First-principles data

capacitor stack at 0 V (film: wurtzite AlN (0001), both electrodes: Co (0001)), 8 cation planes thick, hcp Co strained to fit the film, abrupt single-domain model, at the interface that the polarization points away from
functional: r2SCAN+rVV10
remark: not checked against measurements; an electrode reconstructed
number of contacts from film N to electrode Co, normalized by interface area: 20.6 per nm²
d_min(N_film–Co_electrode): 2.01 Å
mean contact distance d(N_film–Co_electrode): 2.19 Å
number of contacts from film Al to electrode Co, normalized by interface area: 20.6 per nm²
d_min(Al_film–Co_electrode): 2.67 Å
mean contact distance d(Al_film–Co_electrode): 2.77 Å